{"formula": "CoSi2/Si(001) contact with the sevenfold interface structure and Bi dopant atoms on interfacial Si sites", "case": "1.69×10¹⁴ atoms/cm²", "xc": "DFT-r2SCAN", "remark": "an idealized interface; this method failed its lab check", "electron Schottky barrier height [eV]": 0.06, "hole barrier height [eV]": 0.71}
{"formula": "largely disordered CaCr–a-ZrO2 interface, interfacial oxygen 2 nm⁻²", "xc": "r²SCAN with HSE06 band edges", "remark": "a learned potential made the glass; doubtful", "p-type barrier height [eV]": 4.406}
{"formula": "MoP(0001)/WS2(0001)", "xc": "r²SCAN+rVV10", "remark": "this method failed a lab check: work of separation", "interfacial work of separation [J m-2]": 2.38}
{"formula": "SrZr0.5Sn0.5O3/PbSnO3 on PbSnO3(001)", "xc": "a dielectric-dependent hybrid + spin-orbit coupling", "remark": "this method failed a lab check: barrier for electrons", "conduction band discontinuity ΔE_c (positive if higher in PbSnO3) [eV]": -2.508}